First-principles data

Q: What does ωB97M-V//ωB97X-D3(BJ) give for the removal of one sulfur atom from an isolated HfS2 molecule to leave HfS (remark: not checked against measurements)?
A: The BDE(0 K) is 4.44 eV.

Q: What does HSE06 give for C in an interstitial position in elemental silicon (Si)?
A: The C–Si nearest-neighbour bond length for charge +1 is 1.77 Å, the C–Si nearest-neighbour bond length for charge 0 is 1.74 Å and the C–Si nearest-neighbour bond length for charge -1 is 1.77 Å.

Task: estimate the RPBE//rev-vdW-DF2 result for the Ru(0001) surface reaction Cp → cyclo[CCHCHCHCH] + H (all species adsorbed).
Answer: forward barrier Ea,fwd, referenced to the adsorbed reactant 0.95 eV

Q: What does rev-vdW-DF2//r2SCAN+rVV10 give for initially clean amorphous HfO2 after adsorption of 15.1 HCl/nm² (1.20 nm² surface cell) (remark: a rebuilt layer, which a real surface needn't reach; one patch of a glass that a learned potential made)?
A: The shift of the vacuum level from the unmodified surface, relative to the potential deep in the slab is 0.98 eV.

Q: What does ωB97M-V//ωB97X-D3(BJ) give for gaseous AsH2(SH) (name: (sulfanyl)arsine) (remark: not checked against measurements)?
A: The vertical ionisation energy (VIE) is 9.68 eV, the adiabatic IE is 9.13 eV, the adiabatic EA is 0.29 eV and the first VDE of the corresponding monoanion is 1.49 eV.

Q: What does transition-state theory on r2SCAN+rVV10 (no better than guessing on published processes) give for the initial uptake of tetrakis(dimethylamido)hafnium after the inhibitor pyridine (100 Pa; a full layer wherever it stays) on adsorbate-free TiN(100) paired with non-crystalline HfO2 bearing 6.7 OH per square nanometre (p_precursor = 10 Pa) (remark: this method missed its lab check on sticking probabilities; first steps on ideal surfaces, not a film's selectivity; one patch of a glass that a learned potential made; this approach missed its lab check on selectivity; uptake on TiN(100) may be too low)?
A: The log₁₀ of the uptake-rate ratio of TiN(100) to HfO2 at 150 °C is -70.9, the log₁₀ of the uptake-rate ratio of TiN(100) to HfO2 at 250 °C is -59.5 and the log₁₀ of the uptake-rate ratio of TiN(100) to HfO2 at 350 °C is -51.8.

Q: What does r2SCAN+rVV10 give for a 2-atom Ag cluster on bare ZrN(100) (lowest heaped or upright form) (remark: the program warned about an electronic state)?
A: The minimum intra-cluster Ag-Ag bond length is 2.53 Å, the minimum distance to surface N atoms is 2.16 Å, the qB(cluster) is -0.36 e, the cluster-projected net spin moment, Hirshfeld scheme is 0.0 Bohr magnetons and the adhesion energy relative to the free cluster frozen in its supported geometry (positive = bound) is 1.78 eV.

Task: estimate the PBEsol + transition-state theory with r2SCAN vibrations result for a Si vacancy defect in tantalum disilicide (TaSi2) (No. 180) (remark: the same calculation in r2SCAN missed its lab check on diffusion in compounds).
Answer: log10 of the defect diffusivity in the basal plane in cm²/s at 300 °C -7.2

Task: estimate the ωB97M-V//r2SCAN+rVV10 result for NH2 adsorbed on monolayer WS2 (freestanding) (undissociated, 0.72 molecules/nm²) (remark: not checked against measurements).
Answer: adsorption energy, defined as E(adsorbate/surface) − E(surface) − E(free adsorbate) -0.17 eV

Q: What does r2SCAN give for an In atom (bonded to 5 O; to 6 O without the defect; 2.48 Å from the defect) at an O vacancy holding two H (charge 0; as two H on metals; the missing O was bonded to 2 In and 1 Ga; nearest metals Ga at 1.9 Å, In at 2.0 Å, In at 2.5 Å, Zn at 3.1 Å and Ga at 3.4 Å) in amorphous InGaZnO4 cooled from the melt at 3 K/ps (remark: such values missed their lab check, which had only other elements; a learned potential made the glass; the sign means little, as η is near 1)?
A: The ¹¹⁵In NMR quadrupolar coupling parameter C_Q is -302 MHz and the quadrupolar asymmetry parameter ηQ is 0.98.

Task: estimate the RPBE on rescaled r2SCAN geometries result for a free-standing 1.12 nm thick (110) film of Mo (Im-3m) (5 atomic layers, with 7.1 H atoms/nm² adsorbed in an ordered layer on the top face, 300 K, current along [1-1-1]) (remark: not checked against measurements).
Answer: conductance per unit width in the ballistic limit (Fermi energy shifted by -0.2 eV) 15.5 G₀/nm, conductance per unit width in the ballistic limit (Fermi energy shifted by -0.1 eV) 15.8 G₀/nm, conductance per unit width in the ballistic limit (Fermi energy shifted by +0.1 eV) 18.7 G₀/nm and conductance per unit width in the ballistic limit (Fermi energy shifted by +0.2 eV) 20.0 G₀/nm

Q: What does HSE06 give for C on O's site next to a vacancy of O in monoclinic ZrO2 (P21/c) (charge -1, spin 1/2, on the O site with 4 Zr at a mean 2.21 Å and the O site with 3 Zr at a mean 2.09 Å, about C1 symmetry, nucleus: Zr with 6 O at 2.10 to 2.30 Å and 1 C at 2.19 Å, 6.19 Å from the atom with the most spin) (remark: hardly checked against measurements for such a metal; much of the isotropic part may be the PAW potential's error; the isotropic part is numerically unsure by about 3 MHz; the orbital term is left out, and may be large; the isotropic part lacks core polarization)?
A: The smallest-magnitude principal value of the ⁹¹Zr hyperfine tensor is -11.8 MHz, the A(⁹¹Zr) principal value (middle in magnitude) is -12.7 MHz and the zirconium-91 principal hyperfine coupling (largest in magnitude) is -16.4 MHz.

Task: estimate the r2SCAN result for diffusion of interstitial W in dimolybdenum nitride (Mo2N) (No. 141) (remark: not checked against measurements; the host's order may not be its lowest; the perfect host can distort, which makes this less sure; a lower, rearranged form of the interstitial may be missing; a lower path may be missing).
Answer: Em along [010] 0.74 eV, upper limit on the migration energy for diffusion in all three dimensions 0.88 eV, dissolution energy of W at the rate-limiting saddle point (reference: bulk tungsten) 7.71 eV and Em for the direct interstitial mechanism, solute never residing on a host site 0.67 eV

Q: What does PBEsol ΔSCF on r2SCAN+rVV10 geometries give for a surface Si atom (bonded to F and 3 O, and to N of the adsorbate; 1.2 Å below the adsorbate-free surface's top heavy atom) beside intact adsorbed SiMe3(NMe2) on α-cristobalite SiO2(101) surface with 4.9 F atoms per nm² (areal coverage of 0.61 per square nanometer) (remark: its lab check passed, but had no case like this)?
A: The Si 2p3/2 core-level binding energy (CLBE, from the surface's pre-adsorption vacuum level, aligned to one measured peak) is 109.20 eV and the Si 2p3/2 core-level shift with respect to the substrate line is -0.31 eV.

Task: estimate the r2SCAN + T-matrix and Boltzmann transport result for N on the O site in bixbyite indium sesquioxide (No. 206) (charge 0, 1 unpaired e⁻, defect conc. 1E20/cm³) (remark: this method missed its lab check; leaves out scattering by the defect's spin or reorientation).
Answer: κL (300 K, boundary MFP 20 nm) 3.69 W/m-K, κL (300 K, boundary MFP 100 nm) 6.09 W/m-K and κL (300 K, boundary MFP 1000 nm) 10.1 W/m-K

Task: estimate the r2SCAN-D4//PBE0-D3(BJ) result for the gas-phase reaction SbMe3 + NH3 → SbMe2(NH2) + CH4 (remark: not checked against measurements).
Answer: reaction enthalpy ΔHr at T = 298 K -19.4 kJ mol⁻¹

Task: estimate the PBEsol result for a random distribution of interstitial carbon in wolfram (W) (No. 229) (c = 3.0/100 per lattice site).
Answer: typical C–C nearest-neighbor distance 4.84 Å, typical interatomic distance from carbon to the closest tungsten atom 1.95 Å and typical W–W nearest-neighbor distance 2.70 Å

Task: estimate the a collision-limit estimate on PBE0-D3(BJ) result for the gas-phase reaction ZnCl(O2CH) → ZnCl + O2CH (remark: not checked against measurements).
Answer: upper-limit estimate of log10(k∞ / s⁻¹) at T = 200 °C -25.8, upper-limit estimate of log10(k∞ / s⁻¹) at T = 300 °C -18.0 and upper-limit estimate of log10(k∞ / s⁻¹) at T = 400 °C -12.6

Q: What does HSE06 give for monoclinic P21/c ZrO2 with 6.25% cation-site Pb doping and 3.12% of O sites vacant for charge compensation (fully relaxed, single Zr30Pb2O62 SQS) (remark: not checked against measurements)?
A: The average high-frequency dielectric constant ε∞ is 4.63.

Task: estimate the RPBE//rev-vdW-DF2 result for loss of one H atom from adsorbed HCO to the surface, forming CO* and H*, on Al-terminated Al3Ta(110).
Answer: forward barrier Ea,fwd, referenced to the adsorbed reactant 1.00 eV

Q: What does r2SCAN on r2SCAN+rVV10 geometries give for intact adsorbed Ta(NMe2)5 on clean TiN(100) surface (areal coverage of 0.86 per square nanometer)?
A: The Φ (with adsorbate) is 2.57 eV.

Task: estimate the RPBE//rev-vdW-DF2 result for Al(CH3CH(CH2)CH3)(CH2CHCH2) adsorbed on Al/Rh-terminated RhAl(110) (remark: the same calculation in rev-vdW-DF2 missed its lab check).
Answer: reaction energy of formation from solid aluminum, gaseous CH4 and gaseous H2 5.68 eV

Task: estimate the transition-state theory on ωB97M-V//r2SCAN+rVV10 result for the reaction Ru(dmbd)(CO)3 → RuC9H10O3(NH2)* (in which the surface's Si-N bond parts, with what it took from the surface in brackets; Ru(dmbd)(CO)3 = tricarbonyl(2,3-dimethylbutadiene)ruthenium) at a full inhibitor layer of butanal (bound by butanal → C4H8O*; 0.9 per nm²) on amorphous Si3N4 with 4.3×10¹⁴ cm⁻² NH2 and 4.3×10¹⁴ cm⁻² NH (lateral cell area 1.16 nm², under 10 Pa of gas) (remark: not checked against measurements; its edge-sharing tetrahedra may be unusually reactive; one patch of a glass that a learned potential made; the slab has a lower form; with estimated vibrations).
Answer: log10 k_fwd (k_fwd in s⁻¹, adsorbed reactant) at 250 °C -4.8

Task: estimate the PBEsol on HSE06 geometries result for a vacancy–vacancy defect pair (Vac_Hf–Vac_O) in hafnium zirconate (HfZrO4) (No. 7) (polar orthorhombic phase, Hf and Zr in alternate (001) planes, charge -3, spin 1/2, on the O site with 2 Hf and 1 Zr at a mean 2.11 Å, about C1 symmetry, nucleus: Zr with 7 O at 2.04 to 2.28 Å, 3.55 Å from the atom with the most spin) (remark: hardly checked against measurements for such a metal; the orbital term is left out, and may be large; the isotropic part lacks core polarization).
Answer: ⁹¹Zr anisotropic hyperfine coupling constant b (A∥ = a + 2b) 0.81 MHz